GaAl5P6 [P-4m2] | B1WC | calculated energy gap: 2.30 eV
NaLiCdI4 [P2/m] | MACE-MPA-0 (machine-learned potential) | Voigt–Reuss–Hill shear modulus: 6.82 GPa | VRH-averaged elastic modulus E: 17.56 GPa | highest zone-center phonon frequency of the computed cell: 216.2 cm^-1 | enthalpy of mixing ΔH_mix from the Cmmm end members Na2CdI4 and Li2CdI4: -2.121 meV atom⁻¹ | ν_H: 0.287 | longitudinal wave velocity of the polycrystalline aggregate: 2.287 km s⁻¹
Hf2RuCu [Fm-3m] | HSE06 | calculated energy gap: 0.00 eV
Hf2ZrTi3N6 [C2/m] | r²SCAN | formation energy: -1.89 eV per atom
Al3SbAs2 [I-4m2] | r²SCAN (remark: doubtful) | CBM effective mass: 0.34 m_e
MgCdPd3Si [R3m], under uniaxial strain of +0.8% in the [1-100] direction | vdW-DF3-opt2 | D(E) averaged from about 0.2 eV below to about 0.2 eV above E_F: 0.218 states/eV per atom | strain energy: 0.426 meV atom⁻¹ | uniaxial stress σ (positive in tension): 1.157 GPa
MgLaIrGe2 [I-4m2] | PET-MAD-S 1.6 (machine-learned potential) | incompressibility: 93 GPa
BaAg2InSn [Imm2] | PET-OMat-S (machine-learned potential) | min. optical phonon freq. at Γ (imag. as negative): 18.30 cm^-1